Within r2SCAN+U, LiCrF4 (space group P2/c) is found to have a crystallographic density D_x of 3.58 g/cm³ and an energy relative to competing phases of 12 meV/atom.
LuTl3B (space group Pm-3m) was studied in r2SCAN meta-GGA, where its heat of formation equals 0.7 eV per atom.